Calculated properties

harmonic transition-state theory on RPBE//rev-vdW-DF2 gives the reaction AlH2F* → AlHF* + H* on Al/Rh-terminated RhAl(110) a decadic logarithm of the forward rate coefficient in s⁻¹ at 200 °C of 12.9, a decadic logarithm of the forward rate coefficient in s⁻¹ at 300 °C of 12.9, a decadic logarithm of the forward rate coefficient in s⁻¹ at 400 °C of 12.9 and a log10 of the fraction of gas-phase collisions with the surface that lead to reaction at 300 °C of 0.0. ωB97X-D3(BJ) gives gaseous CF2Br2⁺ (doublet, cation of: dibromodifluoromethane) a Hirshfeld partial charge on carbon of 0.20 e, a Hirshfeld partial charge on each fluorine atom of 0.01 e, a Hirshfeld partial charge on each bromine atom of 0.38 e, a Hirshfeld spin population on the C atom of 0.02, a per-atom F Hirshfeld spin population of 0.00 and a per-atom Br Hirshfeld spin population of 0.49. PBE0-D3(BJ) predicts that the gas-phase reaction P(SH)3 → P(SH)2 + SH (remark: not checked against measurements) has a BDE at 298 K of 253.5 kJ mol⁻¹ and an entropy change of the reaction at 298 K and 1 bar of 160 J/(mol K). r2SCAN meta-GGA predicts that a Zn atom (bonded to 4 O; 3.82 Å from the defect) at an O vacancy (charge +2; the missing O was bonded to 1 In and 3 Zn; nearest metals In at 2.1 Å, Zn at 2.3 Å, Zn at 2.7 Å, Zn at 3.1 Å and Zn at 3.2 Å) in non-crystalline In-Zn oxide of metal composition In:Zn = 1:3 (remark: such values missed their lab check; a learned potential made the glass) has a nuclear quadrupole coupling constant C_Q of ⁶⁷Zn of 16.1 MHz and an asymmetry parameter η of the electric field gradient tensor of 0.08. one-shot HSE06 on r²SCAN+rVV10 orbitals and geometries gives a free-standing (110) film of 7 cation layers cut from rock salt (Fm-3m) GaN (bare) (remark: not checked against measurements) an energy of the crystal that it was cut from relative to the bulk wurtzite (P63mc) phase of 971.7 meV per cation. r²SCAN+rVV10 predicts that the etch step (*Si)3SiF + CF2(g) → (*Si)2SiF-CF2-*Si (CF2 inserting into the Si-Si back bond) on (111) surface of silicon with one F atop every top-layer Si atom (1.15 nm² surface cell) has a difference in zero-point energy between the transition state and the adsorbed state (TS minus adsorbed) of 0.02 eV, a zero-point energy correction to the transition-state energy, relative to the separated reactants of 0.07 eV, a ZPE correction to E<sub>ads</sub> before reaction of 0.05 eV and a zero-point contribution to the reaction energy, referenced to the separated reactants and taken to the product of 0.10 eV. r²SCAN+rVV10 gives Ir/Ta(110) (single adatom, 3% biaxial tensile strain) (remark: not checked against measurements; the program warned about an electronic state) an adatom migration barrier for hopping in the most favourable direction of 0.837 eV. HSE06 on r²SCAN geometries predicts that a Ga atom (bonded to 4 O at 1.82 to 1.87 Å) (the highest in coupling of 3 such) in underdense amorphous InGaZnO<sub>4</sub> of density 5.53 g/cm³ (defect-free, melt-quenched sample 1) (remark: such values missed their lab check; a learned potential made the glass) has a gallium-71 quadrupolar coupling C_Q of 17.6 MHz. HSE06 hybrid DFT predicts that an O vacancy near the interface of amorphous ZrO2 on amorphous Al2O3 (5.2 Å into the amorphous Al2O3 from interface 2, at a site bonded to 3 Al) (remark: one site in one model) has a M<sub>tot</sub> (spin) for charge state +2 of 0.00 μB and a nearest Al–Al spacing across the vacancy for q = +2 of 3.37 angstrom. binary-encounter-Bethe (BEB) theory on Hartree-Fock orbitals with an ωB97M-V threshold gives gaseous ZnEt2(thf) (name: diethyl(tetrahydrofuran)zinc) (remark: not checked against measurements) a σ<sub>ion</sub> (total, electron impact, 10 eV) of 0.423 Å², a σ<sub>ion</sub> (total, electron impact, 12 eV) of 1.06 Å², a σ<sub>ion</sub> (total, electron impact, 15 eV) of 3.14 Å², a σ<sub>ion</sub> (total, electron impact, 20 eV) of 8.36 Å², a σ<sub>ion</sub> (total, electron impact, 30 eV) of 16.4 Å² and a σ<sub>ion</sub> (total, electron impact, 50 eV) of 23.5 Å². scalar-relativistic Hartree-Fock predicts that an isolated pair of neutral Y and Bi atoms (lowest electronic state found, classical scattering by the repulsive part of the potential, by centre-of-mass energy) (remark: not checked against measurements) has a momentum-transfer cross section at 100 eV of 6.09 Å², a momentum-transfer cross section at 300 eV of 3.76 Å², a momentum-transfer cross section at 1000 eV of 2.10 Å² and a momentum-transfer cross section at 3000 eV of 1.15 Å². DFT (PBEsol) predicts that monoclinic (P21/c) HfO2 with Ba on 9.38% of the cation sites and compensating vacancies on 4.69% of the O sites (stress-free, one quasi-random Hf29Ba3O61 cell) (remark: not checked against measurements) has a direction-averaged optical permittivity of 4.89. B2GP-PLYP-D3(BJ)//ωB97X-D3(BJ) gives the gas-phase dissociative electron attachment e⁻ + W(NtBu) → W⁻ + NtBu (remark: not checked against measurements; spin-contaminated) a thermodynamic threshold (T = 0 K) of 4.81 eV. r²SCAN+rVV10 predicts that HfO<sub>2</sub>:Zr in the polar orthorhombic phase at 25% cation substitution, the dopants filling adjacent (100) cation planes in turn (mechanically free Hf<sub>24</sub>Zr<sub>8</sub>O<sub>64</sub> cell, single-domain switching, spacer layers turning polar and polar layers nonpolar) has a mean displacement of the anion sublattice relative to the cation sublattice of 0.574 angstrom and an effective charge of an anion over its travel of -1.95 e. r²SCAN+rVV10 gives Be-doped m-Hf<sub>0.5</sub>Zr<sub>0.5</sub>O<sub>2</sub> (P21/c), 6.25 cat% Be, with 3.12% compensating O vacancies (stress-free, Hf<sub>15</sub>Zr<sub>15</sub>Be<sub>2</sub>O<sub>62</sub> SQS supercell, one configuration) an effective number of nearest neighbors of Be of 3.0, a mean bond length of beryllium atoms of 1.560 angstrom, an effective number of nearest neighbors of Hf of 6.6, a mean bond length of hafnium atoms of 2.123 angstrom, an effective number of nearest neighbors of Zr of 6.5 and a mean bond length of zirconium atoms of 2.131 angstrom. harmonic transition-state theory on optB88-vdW//rev-vdW-DF2 predicts that the reaction CH* → C* + H* on Al/Co-terminated CoAl(110) (remark: the same calculation in rev-vdW-DF2 missed its lab check on barriers; a lower minimum than the products' lies just after the saddle) has a log10 of the reverse rate constant in s⁻¹ at 300 °C, per site at unit coverages of 5.3. HSE06 hybrid DFT gives La on Al's site in InAl7N8 (space group Cm) (an ordered alloy, on the 2a site with 4 N neighbours at a mean 1.91 Å) (remark: less sure for a partly filled d or f shell; the host's gap may be too narrow) a transition level ε(+/0) measured from the VBM of 0.36 eV and a transition level ε(+/0) measured down from the CBM of 4.19 eV. harmonic transition-state theory on r²SCAN+rVV10//rev-vdW-DF2 gives the reaction iPr-amd* → CH3CH(CH2)NC(CH3)NCH(CH3)CH3* + H* on Al/Ni-terminated NiAl(110) (iPr-amd: N,N'-diisopropylacetamidinate) (remark: the same calculation in rev-vdW-DF2 missed its lab check on barriers) a decadic logarithm of the forward rate coefficient in s⁻¹ at 200 °C of 1.6, a decadic logarithm of the forward rate coefficient in s⁻¹ at 300 °C of 3.5, a decadic logarithm of the forward rate coefficient in s⁻¹ at 400 °C of 4.8 and a log10 of the reverse rate constant in s⁻¹ at 300 °C, per site at unit coverages of 4.9. transition-state theory on PBE0-D3(BJ) gives the gas-phase reaction SnH3Br → SnH2 + HBr (remark: not checked against measurements; the saddle lies below the separated products) a log10 of the HPL rate constant k∞ in s⁻¹ at 200 °C of -5.9, a log10 of the HPL rate constant k∞ in s⁻¹ at 300 °C of -2.4 and a log10 of the HPL rate constant k∞ in s⁻¹ at 400 °C of 0.0. transition-state theory on optB88-vdW//r²SCAN+rVV10 predicts that the reaction [C5H13O2Si]* + Mo(PhEt)2 → [C5H13O2Si]Mo(PhEt)* + PhEt (Mo(PhEt)2 = bis(ethylbenzene)molybdenum) at a full inhibitor layer of trimethoxy(propyl)silane (bound by Si(nPr)(OMe)3 + H* → SiC5H13O2* + CH4O; 2.8 per nm²), less one molecule per cell, on amorphous SiO<sub>2</sub> with 4.1 OH/nm² (lateral cell area 1.45 nm², under 10 Pa of gas) (remark: not checked against measurements; from a constrained structure, not a true saddle; one patch of a glass that a learned potential made; the constraint may raise the top; the slab has a lower form; with estimated vibrations) has a common logarithm of the net per-site reaction rate in s⁻¹ at 150 °C, competition from other reactions ignored of -21.5, a common logarithm of the net per-site reaction rate in s⁻¹ at 250 °C, competition from other reactions ignored of -17.7 and a common logarithm of the net per-site reaction rate in s⁻¹ at 350 °C, competition from other reactions ignored of -15.2. r²SCAN+rVV10 predicts that SiCl<sub>2</sub> adsorbed on the clean NiSi(010) surface, indexed in the Pnma setting with b shortest (molecular adsorbate, areal density 0.89 nm⁻²) (remark: the thin slab distorts; the surface is metastable, as it has a lower form; at best metastable, as a reacted form is lower in r2SCAN+rVV10) has an E<sub>def</sub>(surface) of 0.21 eV, an adsorbate contribution to the deformation energy of 0.06 eV, an interaction energy (E<sub>int</sub>) of the distorted fragments, adsorbate and surface of -3.52 eV, a nonlocal dispersion contribution to the adsorption energy of -0.35 eV, a zero-point vibrational energy difference upon adsorption of 0.05 eV and a maximum adsorbate vibrational wavenumber (harmonic approximation) of 560 cm^-1. HSE06 on r²SCAN+rVV10 geometries predicts that scandium-doped tetragonal Hf<sub>0.5</sub>Zr<sub>0.5</sub>O<sub>2</sub> (P42/nmc), 6.25% of cation sites, with O vacancies on 1.56% (compensating) plus 1.56% (uncompensated) of O sites (stress-free, Hf<sub>15</sub>Zr<sub>15</sub>Sc<sub>2</sub>O<sub>62</sub> SQS supercell, one configuration) (remark: the same calculation in r2SCAN+rVV10 missed its lab check) has a total energy difference with respect to the polar Pca2_1 polymorph of 27.5 meV per formula unit. RPBE//rev-vdW-DF2 predicts that CH<sub>3</sub>C(CH<sub>3</sub>)(O)N(ads) → CH<sub>3</sub>C(CH<sub>3</sub>)O(ads) + N(ads) on the Cu(111) surface has a forward activation barrier from the adsorbed reactant of 0.51 eV. scalar-relativistic CCSD(T) predicts that a free pair of neutral aluminum and molybdenum atoms (lowest electronic state found, classical scattering, repulsive part of the potential, vs. center-of-mass energy) (remark: not checked against measurements; less sure, as one determinant describes the pair poorly) has a momentum-transfer cross section at 300 eV of 2.19 Å², a momentum-transfer cross section at 1000 eV of 1.05 Å² and a momentum-transfer cross section at 3000 eV of 0.501 Å².